DFT results

DFT (r2SCAN) predicts that La2TiNbGe2 (P-4m2) (-1% biaxial strain in the (001) plane) (remark: without LO-TO splitting) has a highest phonon wavenumber at q = 0 (without LO–TO splitting) of 274 1/cm.

DFT (PBEsol) gives Li2NaInCl6 (R3) (-2.4% biaxial strain in the (10-10) plane, other dimensions held) (remark: without LO-TO splitting) a highest phonon wavenumber at q = 0 (without LO–TO splitting) of 308 1/cm.

hybrid DFT (HSE06) predicts that CaCoPtO6 (P312) (remark: doubtful: the run may have ended in a false, metastable or unconverged electronic or spin state; without LO-TO splitting) has a highest phonon wavenumber at q = 0 (without LO–TO splitting) of 809 1/cm.

hybrid DFT (HSE06) predicts that Ta5Cr (P4/mmm) (remark: without LO-TO splitting) has a highest phonon wavenumber at q = 0 (without LO–TO splitting) of 240 1/cm.

r2SCAN+D3(BJ) predicts that Y3ScO6 (R-3) (+2% uniaxial strain along [11-20]) (remark: without LO-TO splitting) has a highest phonon wavenumber at q = 0 (without LO–TO splitting) of 633 1/cm.

r2SCAN+D3(BJ) gives AlCl3 (R-3) (at 3 GPa) (remark: without LO-TO splitting) a highest phonon wavenumber at q = 0 (without LO–TO splitting) of 459 1/cm.

optB88-vdW predicts that Pb2CdS3 (Immm) (remark: without LO-TO splitting) has a highest phonon wavenumber at q = 0 (without LO–TO splitting) of 223 1/cm.

MACE-MPA-0+D3(BJ) (machine-learned potential) predicts that IBrCl2 (P-1) (at 4 GPa) (remark: without LO-TO splitting) has a highest phonon wavenumber at q = 0 (without LO–TO splitting) of 318 1/cm.

DFT (PBEsol) gives HfTaN (Pmn21) (remark: without LO-TO splitting) a highest phonon wavenumber at q = 0 (without LO–TO splitting) of 590 1/cm.

DFT (PBEsol) predicts that Li2ZnSi (F-43m) (remark: without LO-TO splitting) has a highest phonon wavenumber at q = 0 (without LO–TO splitting) of 405 1/cm.

GFN1-xTB (tight binding) predicts that In2Ga3As4Sb (Cm) (remark: without LO-TO splitting) has a highest phonon wavenumber at q = 0 (without LO–TO splitting) of 258 1/cm.

rVV10 gives arsenic selenide (C2/m) (-1.5% uniaxial strain along [100]) (remark: without LO-TO splitting) a highest phonon wavenumber at q = 0 (without LO–TO splitting) of 226 1/cm.

MACE-MPA-0 (machine-learned potential) gives BaNbRhAs2 (I-4m2) (remark: without LO-TO splitting) a highest phonon wavenumber at q = 0 (without LO–TO splitting) of 207 1/cm.

HSEsol predicts that Hf2Zr2O (P-3m1) (remark: without LO-TO splitting) has a highest phonon wavenumber at q = 0 (without LO–TO splitting) of 448 1/cm.

DFT (r2SCAN) predicts that B2 ruthenium aluminide (+1.5% shear strain between [001] and [110]) (remark: without LO-TO splitting) has a highest phonon wavenumber at q = 0 (without LO–TO splitting) of 334 1/cm.

DFT (r2SCAN) gives HfAg2 (P4/nmm) (at 5 GPa) (remark: without LO-TO splitting) a highest phonon wavenumber at q = 0 (without LO–TO splitting) of 177 1/cm.